GaAlB2N4 in Cm was studied in DFT (PBEsol), where its hole mass (harmonic mean over directions) equals 0.690 m_e, its shear modulus (Hill average) equals 164.5 GPa, its Young's modulus (Hill average) equals 407.5 GPa, its Poisson's ratio (Hill average) equals 0.239 and its Vickers hardness (empirical estimate) equals 24.84 GPa.

Within MS2, Ga4Al2As3P3 in P1, No. 1 is found to have a hole mass (harmonic mean over directions) of 0.290 m_e.

Within PBE+U, Ba2Ca2Hf3TiO12 in P-4, No. 81 is found to have a hole mass (harmonic mean over directions) of 1.232 m_e.

Within DFT (PBEsol), La3BiSc2Al2O12 in P-4, No. 81 (remark: doubtful) is found to have a hole mass (harmonic mean over directions) of 1.069 m_e.

Within DFT (PBEsol), In3Al2As4Sb in P1, No. 1 (remark: doubtful: the gap is so narrow that the bands may be inverted) is found to have a hole mass (harmonic mean over directions) of 0.061 m_e.

Cd3Se2S in Cmc21 was studied in DFT-LDA, where its hole mass (harmonic mean over directions) equals 0.222 m_e.

Within r2SCAN meta-GGA, In2SeS in Pmn2_1, No. 31 is found to have a hole mass (harmonic mean over directions) of 0.640 m_e.

Within PBE+D3, Cd4TeSe2S in P-42m, No. 111 is found to have a hole mass (harmonic mean over directions) of 0.157 m_e.

Within rev-vdW-DF2, a freestanding sheet of hafnium zirconium sulfide Hf3ZrS8 is found to have a hole mass (harmonic mean over directions) of 0.256 m_e.

Within GLLB-SC, ZnSiPAs in Cc is found to have a hole mass (harmonic mean over directions) of 0.254 m_e.

Within PBE+D3(BJ), the zirconium tin sulfide ZrSn3S8 in P2/m, No. 10 is found to have a hole mass (harmonic mean over directions) of 0.467 m_e.

NaLiO8Cl2 in Amm2, No. 38 was studied in DFT (PBE) (remark: doubtful), where its hole mass (harmonic mean over directions) equals 4.552 m_e.

Within PBE+D3, a freestanding sheet of Sb2Se3 in Pnma, No. 62 (layer count 1) is found to have a hole mass (harmonic mean over directions) of 0.598 m_e.

the magnesium zinc cadmium oxide Mg4ZnCdO6 in Cm, No. 8 was studied in DFT (PBEsol) (remark: doubtful), where its hole mass (harmonic mean over directions) equals 1.175 m_e.

Within GLLB-SC, the magnesium mercury selenide MgHgSe2 in P-4m2, No. 115 is found to have a hole mass (harmonic mean over directions) of 0.303 m_e.

Sb2SeSTe in Pm was studied in PBE+D3(BJ), where its hole mass (harmonic mean over directions) equals 0.201 m_e and its energy of mixing from Sb2Se2Te and Sb2S2Te in the R3m structure equals 4.461 meV/atom.